SnFe3Ge2 [P6/mmm] (-1.5% uniaxial strain along [11-20], other dimensions held) was studied in SevenNet-l3i5 (machine-learned potential), where its lowest optical phonon at the zone centre (negative if imaginary) equals 46.03 cm⁻¹. Within DFT-r2SCAN, ordered Mg0.25Zn0.25Cd0.5Te0.25Se0.75 [Cm] is found to have a mean distance from Te to its 4 nearest neighbours of 2.721 Å and a mean distance from Se to its 4 nearest neighbours of 2.612 Å. Within WC, K2H2SSe [Pm] is found to have a hole mass (harmonic mean over directions) of 0.909 m_e. strontium selenide (SrSe) [R3m] was studied in DFT-PBEsol, where its lowest optical phonon at the zone centre (negative if imaginary) equals 91.34 cm⁻¹, its mean lattice thermal conductivity at 300 K equals 5.391 W/(m K), its lattice thermal conductivity across the c axis at 300 K equals 5.276 W/(m K), its lattice thermal conductivity along the c axis at 300 K equals 5.622 W/(m K) and its mean lattice thermal conductivity at 300 K with a single isotope of each element equals 5.560 W/(m K). Within DFT-r2SCAN, MoAuAl [I4mm] is found to have a resistivity times mean free path, ρλ (in the basal plane) of 10.80 10⁻¹⁶ Ω m² and a resistivity times mean free path, ρλ (along c) of 29.52 10⁻¹⁶ Ω m². Al4As3Bi [P-43m] was studied in DFT-r2SCAN, where its volume equals 25 Å³/atom. Within DFT-PBEsol, Ca4GeP [P4/mmm] is found to have a density of states within about 0.4 eV of the Fermi level of 0.392 states/eV per atom. Within DFT-r2SCAN, Sr2PtZn [R3m] is found to have a volume of 33 Å³/atom.